Computed values

TiMn2NbO8 in Cmmm by DFT (r2SCAN) (remark: not the ground state) => magnetization M 0.58 μB/atom
TlTiOSe in Pmm2 by DFT-PBEsol => magnetization M 0.06 μB/atom
hematite (Fe2O3), spins alternating (10-10) planes by DFT-PBEsol => magnetization M 0.00 μB/atom [measured: Fe2O3 (α (hematite), R-3c): saturation moment per atom = 0.002 μB (in a saturating field, along perpendicular to [111], weak ferromagnetic moment of canted antiferromagnet)]
Mn2VSbTe5, 2D form, +3% biaxial strain in its plane by DFT-PBEsol => magnetization M 1.29 μB/atom
La2RuMnO6 in Fm-3m by hybrid DFT (HSE06) => magnetization M 0.33 μB/atom
Tl-2201 (Tl2Ba2CuO6) in I4/mmm by DFT-PBE => magnetization M 0.00 μB/atom
GeCr2SiS6 in R3 by r2SCAN+rVV10 (remark: not the ground state) => magnetization M 0.60 μB/atom
ReCoCuPb in F-43m, on the lattice of MnCoCuPb by DFT-PBE => magnetization M 0.70 μB/atom
RuCoZnSi in F-43m, at 6 GPa by DFT-PBE => magnetization M 0.40 μB/atom
Rb3AgMnO4 in C2/c by DFT (r2SCAN) => magnetization M 0.00 μB/atom
Ag5VO4 in Pmn21 by DFT (r2SCAN) => magnetization M 0.00 μB/atom
Sr4Mg3NiF16 in Cm by DFT (r2SCAN) => magnetization M 0.08 μB/atom